Simulation summary

rev-vdW-DF2 gives bond cleavage in Ti(CH3)Cl3* giving Ti(CH2)Cl3* + H* on Si-terminated C54-TiSi2(111) after preadsorption of 5.9 I atoms nm⁻² (1.36 nm² cell) (remark: this method missed its lab check on clean surfaces' barriers; an adsorbed state may be short-lived; the layer has a lower arrangement that the search missed; the surface itself rearranges) a reaction barrier measured from the adsorbed reactant of 1.78 eV.